Cu₄NiO₈Rh₂Sn [P2/m]
functional: r2SCAN+U
largest atomic magnetic moment: 1.69 Bohr magnetons
magnetisation μ0M: 0.00 T
ferromagnetic stabilization energy relative to the lowest competing magnetic order: -3 meV per magnetic atom

LiMoO₄Ti [P4₁22]
functional: r2SCAN+U
largest atomic magnetic moment: 1.68 Bohr magnetons
magnetisation μ0M: 0.00 T
ferromagnetic stabilization energy relative to the lowest competing magnetic order: -129 meV per magnetic atom

LaO₂₄Sr₇Ta₆V₂ [R3]
functional: DFT-r2SCAN
largest atomic magnetic moment: 1.93 Bohr magnetons
ferromagnetic stabilization energy relative to the lowest competing magnetic order: -34 meV per magnetic atom

F₈GeV [Pmna]
functional: r2SCAN+U+rVV10
largest atomic magnetic moment: 0.75 Bohr magnetons
magnetisation μ0M: 0.00 T
ferromagnetic stabilization energy relative to the lowest competing magnetic order: -8 meV per magnetic atom

LaMnTe₄ [P4/nmm]
functional: r2SCAN+rVV10
largest atomic magnetic moment: 4.22 Bohr magnetons
magnetisation μ0M: 0.00 T
modulus of the electron spin polarization P(EF): 0.00 %
ferromagnetic stabilization energy relative to the lowest competing magnetic order: -358 meV per magnetic atom

InSbTi₆ [Pm-3]
functional: DFT-r2SCAN
largest atomic magnetic moment: 0.82 Bohr magnetons
magnetisation μ0M: 0.56 T
modulus of the electron spin polarization P(EF): 4 %
ferromagnetic stabilization energy relative to the lowest competing magnetic order: 10 meV per magnetic atom

F₆MoW [R-3]
functional: r2SCAN+U+rVV10
largest atomic magnetic moment: 1.73 Bohr magnetons
magnetisation μ0M: 0.00 T
ferromagnetic stabilization energy relative to the lowest competing magnetic order: -7 meV per magnetic atom

Mn₅O₈Zn₃ [P1]
functional: r2SCAN+U
largest atomic magnetic moment: 4.04 Bohr magnetons
magnetisation μ0M: 0.29 T
ferromagnetic stabilization energy relative to the lowest competing magnetic order: -92 meV per magnetic atom